Simulation summary

A Ti atom (in Cl3H5HfN3Ti; bonded to 2 N and 3 Cl, and to N of the surface) of the adsorbed product of the step Hf-N-H* + TiCl4 → Hf-N-TiCl3* + HCl (earlier: HfCl4 binds at N-H and loses Cl as HCl, then NH3 replaces the grafted group's Cl with NH2, releasing HCl (three times)) on NH2- and NH-covered beta-phase Si3N4(0001) (6.0 and 6.0 per nm², respectively) (0.67 nm⁻² coverage) was studied in HSE06 ΔSCF on r2SCAN+rVV10 geometries (remark: not checked against measurements; the product may have lower forms; less sure, as electrons probably drifted into a level that the hole pulls down; less sure for a transition metal in a compound), where its XPS chemical shift of Ti 2p3/2 vs. Ti bonded to 4 Cl in TiCl4(g) equals -4.33 eV.